DFT results

Formula & Space group & Case & expt. & Functional & Remark & Mean electron mass [electron masses] \\
\hline
GeSi₂N₄ & Pm & - & - & vdW-DF-cx & - & 0.45 \\
ordered InGa₀.₅Al₀.₅O₃ & Cm & -3.6% biaxial strain in (100), no Poisson relaxation & - & DFT-LDA & - & 0.25 \\
TaNbS₅ & P1 & - & - & DFT (PBEsol) & - & 0.57 \\
ordered In₀.₇₅Ga₀.₂₅Se₀.₇₅S₀.₂₅ & P3m1 & - & - & DFT-LDA & - & 0.07 \\
cubic strontium hafnate & - & at a pressure of 4 GPa & - & DFT (PBE) & - & 0.47 \\
ordered Ba₀.₅Ca₀.₅TiO₃ & I4̄2m & with the lattice vectors of SrCaTi₂O₆ & - & MS2 & - & 1.29 \\
silicon carbide (SiC) & P3m1 & - & SiC (alpha, wurtzite, P63mc): electron mass 0.6 m_e (300 K) & TASK & - & 0.34 \\
ordered Sc₀.₂₅Ga₀.₅Al₀.₂₅N & Pm & - & - & DFT-LDA & - & 0.27 \\
TiO2(B) & C2/m & +1.5% biaxial strain in the (001) plane & unstrained TiO2 (anatase, I41/amd): electron mass 1 m_e (single crystal) & DFT (PBEsol) & - & 2.40 \\
CaZn₃O₄ & Pmm2 & - & - & RPBE & - & 0.27 \\
lanthanum niobate (LaNbO₄) & P4̄m2 & - & - & DFT (PBE) & doubtful & 0.68 \\
MgGeN2 & P21/c & -2% biaxial strain in the (010) plane & - & DFT (PBE) & - & 0.24 \\
ordered WS₁.₅Te₀.₅ & Pmc2₁ & - & - & r²SCAN+rVV10 & doubtful & 0.57 \\
zeta-niobia & - & uniaxial strain ∥ [010]: +1% & Nb2O5 (α): electron mass 4 m_e (oxygen-deficient, n-type, Seebeck effect) & DFT (PBEsol) & - & 1.16 \\
silver bismuth tetraiodide (AgBiI₄) & Imma & - & - & vdW-DF & - & 0.44 \\
PbSiS₄ & P4̄m2 & - & - & DFT-LDA & - & 0.15 \\